With r2SCAN, we obtain for a substrate-free layer, 1.07 nm thick, parallel to the (001) plane of orthorhombic titanium silicide TiSi2 in Fddd (a < b < c setting, 5 atomic planes, ordered O adatoms on the top face, coverage 5.1 nm⁻²) a relaxed interlayer spacing (layers 1 and 2 from the top) of 2.133 Å, a relaxed interlayer spacing (layers 2 and 3 from the top) of 2.136 Å and a relaxed interlayer spacing (layers 3 and 4 from the top) of 2.141 Å.
Calculations on a substrate-free layer, 0.94 nm thick, parallel to the (111) plane of cubic Al-Sc compound Al3Sc in Pm-3m (4-atomic-layer-thick film) with r2SCAN yield a relaxed interlayer spacing (layers 1 and 2 from the top) of 2.420 Å, a relaxed interlayer spacing (layers 2 and 3 from the top) of 2.408 Å and a relaxed interlayer spacing (layers 3 and 4 from the top) of 2.420 Å.
Calculations on a substrate-free layer, 3.06 nm thick, parallel to the (110) plane of cubic Au in Fm-3m (21-atomic-layer-thick film) with r2SCAN yield a relaxed interlayer spacing (layers 1 and 2 from the top) of 1.255 Å, a relaxed interlayer spacing (layers 2 and 3 from the top) of 1.590 Å and a relaxed interlayer spacing (layers 3 and 4 from the top) of 1.404 Å.
With r2SCAN, we obtain for a free-standing 0.27 nm thick (110) film of Rh in Fm-3m (2 atomic layers) a relaxed interlayer spacing (layers 1 and 2 from the top) of 0.922 Å.
With r2SCAN, we obtain for a free-standing 0.43 nm thick (100) film of NiAl in Pm-3m (3 atomic layers, both faces Al-terminated) a relaxed interlayer spacing (layers 1 and 2 from the top) of 1.413 Å and a relaxed interlayer spacing (layers 2 and 3 from the top) of 1.413 Å.
With r2SCAN, we obtain for a substrate-free layer, 1.12 nm thick, parallel to the (110) plane of cubic Mo in Im-3m (5-atomic-layer slab, ordered Cl adsorption on the top side at a coverage of 7.1 × 10¹⁴ atoms/cm²) a relaxed interlayer spacing (layers 1 and 2 from the top) of 2.163 Å, a relaxed interlayer spacing (layers 2 and 3 from the top) of 2.245 Å and a relaxed interlayer spacing (layers 3 and 4 from the top) of 2.244 Å.
With r2SCAN, we obtain for a substrate-free layer, 0.62 nm thick, parallel to the (111) plane of cubic Cu in Fm-3m (3-atomic-layer slab, ordered O adsorption on the top side at a coverage of 9 × 10¹⁴ atoms/cm²) (remark: magnetic here, unlike the bulk, perhaps spuriously) a relaxed interlayer spacing (layers 1 and 2 from the top) of 2.092 Å and a relaxed interlayer spacing (layers 2 and 3 from the top) of 2.040 Å.
With r2SCAN, we obtain for a substrate-free layer, 0.61 nm thick, parallel to the (111) plane of cubic cobalt silicide CoSi2 in Fm-3m (atomic layers: 6, termination: Si on Co (both surfaces), as-cut outer layer spacing: 0.77 Å, adsorbate: Cl (ordered, top surface), coverage: 8.2 atoms/nm²) a relaxed interlayer spacing (layers 1 and 2 from the top) of 0.451 Å, a relaxed interlayer spacing (layers 2 and 3 from the top) of 0.836 Å and a relaxed interlayer spacing (layers 3 and 4 from the top) of 1.513 Å.
With r2SCAN, we obtain for a free-standing 0.91 nm thick (110) film of WSi2 in I4/mmm (4 atomic layers) a relaxed interlayer spacing (layers 1 and 2 from the top) of 2.259 Å, a relaxed interlayer spacing (layers 2 and 3 from the top) of 2.281 Å and a relaxed interlayer spacing (layers 3 and 4 from the top) of 2.259 Å.
Calculations on a substrate-free layer, 0.57 nm thick, parallel to the (001) plane of tetragonal tantalum phosphide TaP in I4_1md (4 atomic layers thick, inequivalent surfaces, Ta termination on top) with r2SCAN (remark: magnetic here, unlike the bulk, perhaps spuriously) yield a relaxed interlayer spacing (layers 1 and 2 from the top) of 0.788 Å, a relaxed interlayer spacing (layers 2 and 3 from the top) of 1.937 Å and a relaxed interlayer spacing (layers 3 and 4 from the top) of 0.969 Å.
With r2SCAN, we obtain for a free-standing 0.8 nm thick (0001) film of MoP in P-6m2 (5 atomic layers, both faces Mo-terminated, with 5.5 N atoms/nm² adsorbed in an ordered layer on the top face) a relaxed interlayer spacing (layers 1 and 2 from the top) of 1.601 Å, a relaxed interlayer spacing (layers 2 and 3 from the top) of 1.569 Å and a relaxed interlayer spacing (layers 3 and 4 from the top) of 1.689 Å.
With r2SCAN, we obtain for a substrate-free layer, 1.77 nm thick, parallel to the (001) plane of tetragonal niobium arsenide NbAs in I4_1md (12 atomic layers thick, inequivalent surfaces, Nb-terminated top covered by an ordered fluorine overlayer at 8.3 atoms nm⁻²) a relaxed interlayer spacing (layers 1 and 2 from the top) of 1.011 Å, a relaxed interlayer spacing (layers 2 and 3 from the top) of 1.952 Å and a relaxed interlayer spacing (layers 3 and 4 from the top) of 0.985 Å.
With r2SCAN, we obtain for a substrate-free layer, 0.68 nm thick, parallel to the (110) plane of tetragonal molybdenum silicide MoSi2 in I4/mmm (3-atomic-layer slab, ordered Cl adsorption on the top side at a coverage of 5.6 × 10¹⁴ atoms/cm²) a relaxed interlayer spacing (layers 1 and 2 from the top) of 2.244 Å and a relaxed interlayer spacing (layers 2 and 3 from the top) of 2.230 Å.
With PBEsol, we obtain for a substrate-free layer, 1.2 nm thick, parallel to the (110) plane of cubic Co-Al compound CoAl in Pm-3m (6-atomic-layer slab, ordered F adsorption on the top side at a coverage of 8.9 × 10¹⁴ atoms/cm²) a relaxed interlayer spacing (layers 1 and 2 from the top) of 1.997 Å, a relaxed interlayer spacing (layers 2 and 3 from the top) of 1.994 Å and a relaxed interlayer spacing (layers 3 and 4 from the top) of 1.999 Å.
With r2SCAN, we obtain for a substrate-free layer, 1.11 nm thick, parallel to the (111) plane of cubic Ir in Fm-3m (5-atomic-layer slab, ordered H adsorption on the top side at a coverage of 7.8 × 10¹⁴ atoms/cm²) a relaxed interlayer spacing (layers 1 and 2 from the top) of 2.196 Å, a relaxed interlayer spacing (layers 2 and 3 from the top) of 2.231 Å and a relaxed interlayer spacing (layers 3 and 4 from the top) of 2.217 Å.
Calculations on a substrate-free layer, 0.56 nm thick, parallel to the (001) plane of orthorhombic nickel silicide NiSi in Pnma (slab of 8 atomic layers cleaved to leave Si 0.59 Å above the underlying Ni plane on each face) with r2SCAN yield a relaxed interlayer spacing (layers 1 and 2 from the top) of 0.398 Å, a relaxed interlayer spacing (layers 2 and 3 from the top) of 0.636 Å and a relaxed interlayer spacing (layers 3 and 4 from the top) of 0.393 Å.
Calculations on a free-standing 0.27 nm thick (11-20) film of Ru in P63/mmc (2 atomic layers) with r2SCAN (remark: magnetic here, unlike the bulk, perhaps spuriously) yield a relaxed interlayer spacing (layers 1 and 2 from the top) of 1.002 Å.
With r2SCAN, we obtain for a free-standing 1.77 nm thick (10-10) film of WC in P-6m2 (14 atomic layers, unlike faces with the top one C-terminated) (remark: magnetic here, unlike the bulk, perhaps spuriously) a relaxed interlayer spacing (layers 1 and 2 from the top) of 0.621 Å, a relaxed interlayer spacing (layers 2 and 3 from the top) of 1.708 Å and a relaxed interlayer spacing (layers 3 and 4 from the top) of 0.833 Å.
Calculations on a substrate-free layer, 1.27 nm thick, parallel to the (111) plane of cubic cobalt silicide CoSi in P2_13 (asymmetric slab of 20 atomic layers, Co-terminated top surface cut 0.71 Å above the next Si layer) with r2SCAN (remark: magnetic here, unlike the bulk, perhaps spuriously) yield a relaxed interlayer spacing (layers 1 and 2 from the top) of 0.479 Å, a relaxed interlayer spacing (layers 2 and 3 from the top) of 0.734 Å and a relaxed interlayer spacing (layers 3 and 4 from the top) of 0.936 Å.
Calculations on a substrate-free layer, 0.73 nm thick, parallel to the (100) plane of cubic ruthenium silicide RuSi in Pm-3m (5-atomic-layer slab with two Si-terminated surfaces) with r2SCAN (remark: magnetic here, unlike the bulk, perhaps spuriously) yield a relaxed interlayer spacing (layers 1 and 2 from the top) of 1.454 Å, a relaxed interlayer spacing (layers 2 and 3 from the top) of 1.467 Å and a relaxed interlayer spacing (layers 3 and 4 from the top) of 1.467 Å.
With r2SCAN, we obtain for a free-standing 1.05 nm thick (110) film of RuAl in Pm-3m (5 atomic layers) (remark: magnetic here, unlike the bulk, perhaps spuriously) a relaxed interlayer spacing (layers 1 and 2 from the top) of 2.093 Å, a relaxed interlayer spacing (layers 2 and 3 from the top) of 2.099 Å and a relaxed interlayer spacing (layers 3 and 4 from the top) of 2.099 Å.
With r2SCAN, we obtain for a free-standing 1.19 nm thick (111) film of ZrN in Fm-3m (9 atomic layers, both faces Zr-terminated) (remark: magnetic here, unlike the bulk, perhaps spuriously) a relaxed interlayer spacing (layers 1 and 2 from the top) of 1.292 Å, a relaxed interlayer spacing (layers 2 and 3 from the top) of 1.290 Å and a relaxed interlayer spacing (layers 3 and 4 from the top) of 1.346 Å.
With r2SCAN, we obtain for a substrate-free layer, 0.66 nm thick, parallel to the (100) plane of cubic Ta in Im-3m (4-atomic-layer-thick film) a relaxed interlayer spacing (layers 1 and 2 from the top) of 1.500 Å, a relaxed interlayer spacing (layers 2 and 3 from the top) of 1.662 Å and a relaxed interlayer spacing (layers 3 and 4 from the top) of 1.500 Å.
With r2SCAN, we obtain for a substrate-free layer, 0.57 nm thick, parallel to the (110) plane of tetragonal Cu-Al compound CuAl2 in I4/mcm (5 atomic layers, Al termination on both faces, as-cut d_12 = 1.35 Å to the subsurface Al layer, ordered F overlayer on the top face, coverage 4.9 atoms nm⁻²) a relaxed interlayer spacing (layers 1 and 2 from the top) of 1.504 Å, a relaxed interlayer spacing (layers 2 and 3 from the top) of 0.585 Å and a relaxed interlayer spacing (layers 3 and 4 from the top) of 0.915 Å.